Calculated properties

Task: estimate the GGA-PBEsol result for MoN2 (P-6m2) (-3% biaxial strain in the (0001) plane, other dimensions held).
Answer: strain energy 42.69 meV per atom and half-trace of the in-plane stress tensor (compression negative) -25.66 GPa

Task: estimate the PET-OMat-S (machine-learned potential) result for Sn2AsS (R-3m) (ε = -3.6% along [11-20], all other strain components zero).
Answer: strain energy 10.09 meV per atom and uniaxial stress σ (positive in tension) -3.817 GPa

Task: estimate the SevenNet-0 (machine-learned potential) result for Mn2Ge (manganese germanide) (P6_3/mmc) (+1% isotropic strain within the (0001) plane).
Answer: strain energy 1.893 meV per atom and half-trace of the in-plane stress tensor (compression negative) 2.295 GPa

Q: What does PET-OMat-S+D3(BJ) (machine-learned potential) give for InAlP2 (P-4m2) (+3% biaxial strain in the (001) plane)?
A: The strain energy is 12.68 meV per atom and the half-trace of the in-plane stress tensor (compression negative) is 2.909 GPa.

Task: estimate the r2SCAN+D3(BJ) result for zinc-blende ZnSe (F-43m) ([110] axis strained uniaxially by +1.5%).
Answer: strain energy 1.131 meV per atom and uniaxial stress σ (positive in tension) 1.232 GPa

Q: What does PET-OMat-S (machine-learned potential) give for cubic cadmium telluride ([001] axis strained uniaxially by +3%)?
A: The strain energy is 2.393 meV per atom and the uniaxial stress σ (positive in tension) is 0.726 GPa.

Task: estimate the rigid-ion Morse (force field) result for LiNbO3-type magnesium titanate (R3c) (ε = -1.5% along [0001], all other strain components zero).
Answer: strain energy 2.418 meV per atom and uniaxial stress σ (positive in tension) -5.104 GPa

Task: estimate the PET-OMAD-S (machine-learned potential) result for InAl3N2As2 (P3m1) (+1% biaxial strain in the (11-20) plane, other dimensions held).
Answer: strain energy 2.401 meV per atom and half-trace of the in-plane stress tensor (compression negative) 2.132 GPa